We ran DFT-PBEsol on Cl substituting for Al at the metastable Σ5 (310)[001] symmetric tilt grain boundary in θ-CuAl2 (solute coverage of one atom per 0.91 nm²) (remark: not checked against measurements; a lower structure may exist; the solute relaxes over 1 Å off that site) and found that its segregation energy at the most stable site, relative to a substitutional site in bulk CuAl2 (negative = favorable segregation) is -1.61 eV.
We ran DFT-r2SCAN on Al substituting for Cu at the metastable form of the coincidence interface of Al-terminated θ-CuAl2(001) with Ta-terminated WC-type TaN(0001) (antisite occupying an Cu site 3.6 Å from the interface plane, one per 1.08 nm², surface cells matched 3:15, rotated by 15°, TaN strained 0.1% and -3.7%) (remark: not checked against measurements; an idealized interface, with no sites tried inside the TaN; the clean interface may be only metastable; the antisite atom relaxes over 1 Å off that site) and found that its segregation energy from substitutional solution in the CuAl2 bulk (negative when the solute is bound) is 0.04 eV.
We ran DFT-r2SCAN on Cl substituting for Al at the coincidence interface of Al-terminated θ-CuAl2(001) with TiN(001) (substituting for Al 1.4 Å from the interface plane, one solute atom per 0.72 nm², matched at 1:4 surface cells, rotated by 0°, TiN strained by 0.3% and 0.3%) (remark: not checked against measurements; an idealized interface, with no sites tried inside the TiN; the solute relaxes over 1 Å off that site) and found that its segregation energy from substitutional solution in the CuAl2 bulk (negative when the solute is bound) is -0.73 eV.
When P substituting for Cu at the coincidence interface of Al-terminated θ-CuAl2(001) with two sheets of graphene (substituting for Cu 1.1 Å from the interface plane, one solute atom per 1.08 nm², matched at 3:20 surface cells, rotated by 15°, graphene strained by 3.5% and -0.4%) is calculated with r²SCAN+rVV10 (remark: not checked against measurements; an idealized interface, with no sites tried inside the graphene; the solute relaxes over 1 Å off that site), the segregation energy from substitutional solution in the CuAl2 bulk (negative when the solute is bound) is -0.73 eV.
We ran RPBE on Al substituting for Cu at the coincidence interface of Al-terminated θ-CuAl2(001) with Ti(0001) (interfacial area of 1.08 nm² per antisite, 3:15 surface-cell matching, rotated 15°, strains of 0.1% and -3.6% applied to Ti) (remark: not checked against measurements; an idealized interface, with no sites tried inside the Ti; the partner has distorted; the interface was relaxed in a higher electronic state; the antisite atom relaxes over 1 Å off that site) and found that its segregation energy at the most stable site, relative to a substitutional site in bulk CuAl2 (negative = favorable segregation) is -0.64 eV.
We ran DFT-PBEsol on Cl substituting for Cu at the coincidence interface of Al-terminated θ-CuAl2(001) with O-terminated α-quartz SiO2(0001) (areal solute density 1/1.08 nm⁻², commensurate 3:5 surface cells, θ = 15°, ε(SiO2) = 3.5%, -0.4%) (remark: not checked against measurements; an idealized interface, with no sites tried inside the SiO2; the partner has distorted; a lower structure may exist; the solute relaxes over 1 Å off that site) and found that its segregation energy at the most stable site, relative to a substitutional site in bulk CuAl2 (negative = favorable segregation) is -3.08 eV.